When Ca2PdSn8 (space group P4/mmm) is calculated with DFT (r2SCAN) (remark: metallic, and in good metals electrons carry most of the heat), the ratio of bulk to shear moduli (K/G) is 2.78, the longitudinal wave speed c_L is 3.49 km/s, the transverse sound velocity is 1.72 km/s, the average speed of sound is 1.93 km/s, the Debye temperature θ_D is 195 K and the κ_L,min is 0.44 W/m-K.

When Pt5Si (space group C2/m) is calculated with DFT (r2SCAN), the heat of formation is -0.28 eV/atom.

When RbBa2NpO5 (space group Immm) is calculated with DFT (r2SCAN), the absolute local spin moment on Np including SOC is 1.70 Bohr magnetons.

When KBa2TcO6 (space group P21/c) is calculated with DFT (r2SCAN), the energy offset between the first and second valence bands is 0.00 eV.

When Pd2CuSn (space group Fm-3m) is calculated with DFT (r2SCAN), the bulk modulus K is 159 GPa.

When Sc5ZrAl6 (space group Immm) is calculated with DFT (r2SCAN), the average volume of scandium atoms by Bader partitioning is 12.5 Å3, the average volume of zirconium atoms by Bader partitioning is 19.0 Å3 and the average volume of aluminum atoms by Bader partitioning is 24.6 Å3.

We ran DFT (r2SCAN) on YMoGe (space group Pnma) and found that its volume is 19.8 A^3/atom.

We ran r2SCAN+rVV10 on C14H12CdN8S2 (space group P-1) and found that its in-plane m_e* is 7.2 m_e, its m*_DOS (electrons) is 8.1 m_e, its effective density of states in the conduction band at 300 K is 5.8e+20 per cm³, its energy separation between the two lowest conduction bands is 0.69 eV, its m_h is 49 m_e and its effective hole mass in the layer plane is 35 m_e.